First-principles data

Calculations on SrHf7O15 (P-1) with DFT (r2SCAN) yield a bulk modulus of 166 GPa.
Calculations on CoCrF7 (C2/m) with r²SCAN+U+rVV10 yield a largest local moment of 3.12 Bohr magnetons, a magnetic polarization J of 0.00 T and a magnetic energy difference ΔE = E_other − EFM (lowest-energy other order) of -62 meV per magnetic atom.
With DFT (r2SCAN), we obtain for Li3NbO3 (C2/m) an enthalpy of formation of -2.10 eV atom⁻¹.
Calculations on Zn2Au2O3 (P2/c) with DFT (r2SCAN) yield a V/N of 13.3 Å3/atom.
Calculations on RbSc2PS2 (P-3m1) with r²SCAN+rVV10 yield a magnetic moment of 0.00 μB per atom.
With r²SCAN+U, we obtain for MnTiO4 (Pmn21) a magnetic moment of 0.00 μB per atom.
With DFT-PBEsol, we obtain for the (310) surface plane of Ta2CoB2 (P4/mbm) a specific surface energy of 3.38 J/m2.
With r²SCAN+U, we obtain for BiFe2SbO8 (P2) a V/N of 11.4 Å3/atom.
Calculations on GeTaO4 (Cmcm) with DFT (r2SCAN) yield a calculated density of 7.23 g/cm3, a decomposition energy ΔEd (compound minus competing phases) of 172 meV atom⁻¹, an E_coh of 6.18 eV atom⁻¹ and a DOS at EF of 0.07 per eV per atom.
Calculations on Ni4Pd11ZnSe2 (P4/mmm) with DFT (r2SCAN) yield a shear modulus μ of 47 GPa and a modulus of elasticity of 128 GPa.
Calculations on PtGa2SiS6 (P42/m) with r²SCAN+rVV10 yield a magnetic moment of 0.00 μB per atom.
With r²SCAN+rVV10, we obtain for Hf(CO3)2 (P63/mmc) an enthalpy of formation of -2.06 eV atom⁻¹.